formula	space group	system	method	remark	ionization potential [eV]
Sn2BiSbSe5	Cm	(010) slab, slab thickness = 8.8 Å	HSE06 hybrid DFT	-	4.9
MgBe2Se3 (magnesium beryllium selenide)	Cc	(010) slab, slab thickness = 11.5 Å	HSE06 hybrid DFT	-	6.4
InGa3Te2Se2	Cm	sheet, 2 layers	MS0	doubtful	5.4
NbVO5 (niobium vanadium oxide)	P21/m	(010) slab, slab thickness = 7.4 Å	r2SCAN meta-GGA	-	7.2
Ag2CdSiSeTe3	Cm	(010) slab, slab thickness = 4.4 Å	TASK	-	5.4
PbBi2Po4	R-3m	sheet, layer count 2	HSE06 hybrid DFT	-	4.9
LaAsP	P21/c	(001) slab, slab thickness = 10.1 Å	HSE06 hybrid DFT	-	3.6
KH2NiPO5	Pmn21	(100) surface, 5.5 Å film	HISS	-	7.3